{"compound": "V2Sn2S7Se", "space_group": "P3m1", "method": "optB86b-vdW", "remark": "doubtful: it includes the strain energy of another functional's geometry", "energy of formation [eV per atom]": -0.68}
{"compound": "cubic SnFeNbLi", "space_group": "No. 216", "system": "(001) biaxial strain, ε = +0.5%", "method": "PET-OMat-S (machine-learned potential)", "energy relative to the unstrained cell [meV/atom]": 0.578, "mean in-plane stress, positive in tension [GPa]": 1.257}
{"compound": "alpha-Ta3Ge", "system": "constrained to the Ta3Si lattice", "method": "DFT-r2SCAN", "bulk modulus [GPa]": 235}
{"compound": "triclinic C10H6Cl2N2S2", "space_group": "No. 2", "system": "at 3 GPa", "method": "DFT-r2SCAN", "mean electron mass [electron masses]": 0.84}